At the r2SCAN ΔSCF on HSE06 geometries level, a C atom (bonded to 4 Si at 1.78 to 1.87 Å; 2.7 Å from the defect's centre; 1.6 Å into the 4H-SiC from the interface at the Si face (0001) of 4H-SiC) at interstitial H (charge +1; 1.1 Å into the amorphous SiO2 from the interface at the Si face (0001) of 4H-SiC) in a stack of nitrided SiO2 on the polar faces of 4H-SiC (remark: atoms' shifts narrowly missed their lab check; one small model of the interface) shows an EB(C 1s) − ⟨EB⟩(C 1s inside defect-free 4H-SiC) of 0.29 eV.

According to PBEsol ΔSCF on r2SCAN+rVV10 geometries, a C atom (bonded to 3 H and C; one of 4 alike) of intact adsorbed Zr(NEtMe)4 on Ir(111) (clean surface) (coverage 0.63 × 10¹⁴ cm⁻²) (remark: not checked against measurements; a charge-transfer final state, so the main line may lie higher) has a core-level C 1s binding-energy shift (relative to C bonded to 3 H and C in gaseous Zr(NEtMe)4, after adding the adsorbate-free surface's work function) of 0.14 eV.

At the PBEsol ΔSCF on r2SCAN+rVV10 geometries level, a C atom (in C4F6; bonded to 2 F and 2 C; one of 2 alike) of reacted hexafluorobutadiene (rearranged) on pristine anatase TiO2(101) (coverage 0.86 × 10¹⁴ cm⁻²) (remark: not checked against measurements; other products may be lower) shows a chemical shift ΔEb of the carbon 1s binding energy relative to carbon bonded to 2 fluorine atoms and to carbon in C4F6 vapour of 0.20 eV.

At the r2SCAN ΔSCF on r2SCAN+rVV10 geometries level, a C atom (in C4H10AlO; bonded to 3 H and Al) of the adsorbed product of the step AlMe2(OiPr) → AlMe(OiPr)* + Me* on bare TiN(100) (coverage 0.86 per nm²) (remark: not checked against measurements; the program warned about the relaxation's electronic state; the product may have lower forms; the hole is probably overscreened in this small cell) shows a C 1s CLS (reference: C bonded to 3 H and Al in gas-phase Al(CH3)2(OiPr), work function φ of the adsorbate-free surface added) of -2.06 eV and a final-state (screening) part of the C 1s shift (relative to C bonded to 3 H and Al in gaseous AlMe2(OiPr), after adding the adsorbate-free surface's work function) of -2.13 eV.

According to HSE06 ΔSCF on r2SCAN+rVV10 geometries, a C atom (in C8H19N2Ta; bonded to N and 3 C) of the adsorbed product of the step O-H* + O-Ta(NtBu)(NEt2)2* → (O)2Ta(NtBu)(NEt2)* + HNEt2 (earlier: Ta(NtBu)(NEt2)3 binds at O-H and loses NEt2 as HNEt2) on a-Ta2O5 functionalized with OH at 4.7 groups/nm² (coverage 0.79 × 10¹⁴ cm⁻²) (remark: not checked against measurements; one small patch, and a learned potential made the glass; the surface is metastable, as it has a lower form; the product may have lower forms) has a core-level C 1s binding-energy shift (relative to C bonded to N and 3 C in gaseous Ta(NtBu)(NEt2)3) of -0.68 eV.

According to HSE06 ΔSCF on r2SCAN+rVV10 geometries, a C atom (bonded to H, 2 C and Hf; one of 8 alike) of intact adsorbed Hf(MeCp)2Me(OMe) on hydroxylated monoclinic ZrO2(-111) surface (4.5 bridging OH/nm²) (coverage 0.75 × 10¹⁴ cm⁻²) (remark: not checked against measurements) has a core-level C 1s binding-energy shift (relative to C bonded to H, 2 C and Hf in gaseous Hf(MeCp)2Me(OMe), a mean over 8 such atoms) of -0.67 eV.

At the r2SCAN ΔSCF on r2SCAN+rVV10 geometries level, a C atom (in C4H10Ga; bonded to 3 H and C; 2.0 Å above the adsorbate-free surface's top heavy atom) of the adsorbed product of the step O-H* + GaEt3 → O-GaEt2* + C2H6 on hydroxylated monoclinic HfO2(-111) surface (2.3 terminal OH/nm², 2.3 bridging OH/nm²) (coverage 0.76 × 10¹⁴ cm⁻²) (remark: not checked against measurements; the product may have lower forms) shows a C 1s core-level shift (CLS) referenced to the C atom with 3 H and one C as neighbors in an isolated GaEt3 molecule of -0.78 eV, an initial-state part of the C 1s shift (relative to C bonded to 3 H and C in gaseous GaEt3) of 0.20 eV and a final-state contribution to the C 1s core-level binding-energy shift relative to C bonded to 3 H and C in gas-phase GaEt3 of -0.98 eV.

At the RPBE ΔSCF on r2SCAN+rVV10 geometries level, a C atom (bonded to 3 H and N; one of 6 alike) of intact adsorbed Al(NMe2)3 on Ru(0001) with one fcc-bound H atom per top-layer Ru atom (coverage 0.99 × 10¹⁴ cm⁻²) (remark: not checked against measurements; a bond of the surface opens) shows a core-level C 1s binding-energy shift (relative to C bonded to 3 H and N in gaseous Al(NMe2)3, after adding the adsorbate-free surface's work function) of -1.18 eV.

According to r2SCAN ΔSCF on r2SCAN+rVV10 geometries, a C atom (in C2H5; bonded to 2 H and C, and to Al of the surface; one of 2 alike) of the adsorbed product of the step ZnEt* → Zn* + Et* (earlier: ZnEt2 dissociates at its bond to Et) on bare Al(111) (coverage 0.91 per nm²) (remark: not checked against measurements; the product may have lower forms) has a ΔBE (C 1s, adsorbate-free surface WF added) vs. C bonded to 3 H and C in DEZn gas of -3.07 eV, an initial-state part of the C 1s shift (relative to C bonded to 3 H and C in gaseous ZnEt2, after adding the adsorbate-free surface's work function) of -0.14 eV and a final-state (screening) part of the C 1s shift (relative to C bonded to 3 H and C in gaseous ZnEt2, after adding the adsorbate-free surface's work function) of -2.93 eV.

According to r2SCAN ΔSCF on r2SCAN+rVV10 geometries, a C atom (bonded to 3 H and C; one of 5 alike) of intact adsorbed Nb(OEt)5 on hydroxylated α-Al2O3(0001) termination with 15.3 μ-OH/nm² (coverage 0.73 × 10¹⁴ cm⁻²) (remark: not checked against measurements) has a core-level C 1s binding-energy shift (relative to C bonded to 3 H and C in gaseous Nb(OEt)5) of -1.00 eV, an initial-state part of the C 1s shift (relative to C bonded to 3 H and C in gaseous Nb(OEt)5) of -0.22 eV and a final-state (screening) part of the C 1s shift (relative to C bonded to 3 H and C in gaseous Nb(OEt)5) of -0.78 eV.

At the r2SCAN ΔSCF on r2SCAN+rVV10 geometries level, a C atom (in C6H14N; bonded to H, N and 2 C; C-N 1.49 Å, C-C 1.53 to 1.54 Å) of the adsorbed product of the step SiH3(NiPr2) → SiH3* + NiPr2* on 0.5 ML O(3-fold hollow)/Mo(110)-(2×1) (coverage 0.89 × 10¹⁴ cm⁻²) (remark: not checked against measurements; the product may have lower forms) shows a core-level C 1s binding-energy shift (relative to C bonded to H, N and 2 C in gaseous SiH3(NiPr2), after adding the adsorbate-free surface's work function) of -1.08 eV, an initial-state part of the C 1s shift (relative to C bonded to H, N and 2 C in gaseous SiH3(NiPr2), after adding the adsorbate-free surface's work function) of 1.49 eV and a final-state (screening) part of the C 1s shift (relative to C bonded to H, N and 2 C in gaseous SiH3(NiPr2), after adding the adsorbate-free surface's work function) of -2.57 eV.

According to HSE06 ΔSCF on r2SCAN+rVV10 geometries, a C atom (in C5H3F6O2; bonded to 3 F and C; one of 2 alike) of reacted hexafluoroacetylacetone (enol) (turned into C5H3F6O2 (with H from the slab, on Si)) on H:Si0.5Ge0.5(100)-(2×1) with both atoms of every dimer singly H-terminated (coverage 0.82 × 10¹⁴ cm⁻²) (remark: not checked against measurements; one random arrangement of the alloy; other products may be lower) has a core-level C 1s binding-energy shift relative to C bonded to 3 F and C in gaseous Hhfac, a mean over 2 such atoms of -1.95 eV.